First-principles data

single-layer GaS stacked on polar single-layer Ga₂S₃ with the α-In₂Se₃ structure, 1×1 on 1×1 supercell, polar layer strained to match, polarization pointing away from GaS, which sits on the sixfold-coordinated side by HSE06-D3(BJ) on r2SCAN+rVV10 geometries (remark: not checked against measurements) -> change in electrostatic potential from the vacuum below to the vacuum above -1.668 V
single-layer WS₂ stacked on polar single-layer Ga₂S₃ with the α-In₂Se₃ structure, cells: 2×2 on √3×√3, twist: 30°, polar layer: strained to match, dipole away from WS₂, sixfold side at the interface by HSE06-D3(BJ) on r2SCAN+rVV10 geometries (remark: not checked against measurements) -> change in electrostatic potential from the vacuum below to the vacuum above -1.583 V
single-layer InSe stacked on polar single-layer Ga₂Te₃ with the α-In₂Se₃ structure, 1×1/1×1 interface, polar sheet strained to commensurability, its P toward InSe, contact on its CN = 4 side by HSE06-D3(BJ) on r2SCAN+rVV10 geometries (remark: not checked against measurements) -> change in electrostatic potential from the vacuum below to the vacuum above 0.898 V
vertical stack of monolayer MoS₂ (top) and polar monolayer CuInP₂Se₆ (bottom), 2x2 on 1x1, misfit strain in the polar layer, its P away from MoS₂, Cu-free side at the interface by HSE06-D3(BJ) on r2SCAN+rVV10 geometries (remark: not checked against measurements) -> change in electrostatic potential from the vacuum below to the vacuum above -0.414 V